- ordered Mg₀.₂Cd₀.₄Zn₀.₄O (space group #8): HSE06 volume 13.6 Å³/atom